Calculated properties

r2SCAN gives LiYbAg2Sb2 in #164 (+1.5% isotropic strain within the (0001) plane) an average in-plane stress (σ_xx + σ_yy)/2 (tensile > 0) of 1.666 GPa. PBEsol predicts that ErTi2Ga4 in #139 (+0.5% isotropic strain within the (001) plane) (remark: doubtful: the cell may not be fully relaxed) has an average in-plane stress (σ_xx + σ_yy)/2 (tensile > 0) of 1.455 GPa. r2SCAN predicts that Heusler MnCo2Ge (+3% (001) biaxial strain, out-of-plane dimension fixed) has an average in-plane stress (σ_xx + σ_yy)/2 (tensile > 0) of 11.81 GPa. r2SCAN gives HgPb3Se2Te2 in #65 (-2.4% isotropic strain within the (010) plane) an average in-plane stress (σ_xx + σ_yy)/2 (tensile > 0) of -3.610 GPa. r2SCAN gives Nb5Mn4Ru in P4/mmm (+3% biaxial strain in the (001) plane) an average in-plane stress (σ_xx + σ_yy)/2 (tensile > 0) of 12.87 GPa. r2SCAN gives MnFeRhGe in #216 (-2.4% isotropic strain within the (111) plane) an average in-plane stress (σ_xx + σ_yy)/2 (tensile > 0) of -10.12 GPa. r2SCAN gives Sr2CuPd3P4 in P-4m2 (+3% biaxial strain in the (001) plane, other dimensions held) an average in-plane stress (σ_xx + σ_yy)/2 (tensile > 0) of 5.695 GPa. r2SCAN gives Au12Zn3Cu in #229 (-2.4% isotropic strain within the (001) plane) an average in-plane stress (σ_xx + σ_yy)/2 (tensile > 0) of -2.253 GPa. r2SCAN gives Ga3B3As4Sb2 in #156 (-2.4% isotropic strain within the (0001) plane) (remark: doubtful) an average in-plane stress (σ_xx + σ_yy)/2 (tensile > 0) of -4.271 GPa. r2SCAN gives InBi in P4/nmm (-1.2% biaxial strain in the (100) plane) an average in-plane stress (σ_xx + σ_yy)/2 (tensile > 0) of -0.445 GPa. PBEsol gives Ba6SnO8 in #225 (+1.5% isotropic strain within the (001) plane) an average in-plane stress (σ_xx + σ_yy)/2 (tensile > 0) of 2.132 GPa. MACE-MPA-0+D3(BJ) (machine-learned potential) predicts that ZnAc2O4 in I4/mmm (-0.5% biaxial strain in the (001) plane) has an average in-plane stress (σ_xx + σ_yy)/2 (tensile > 0) of -1.282 GPa.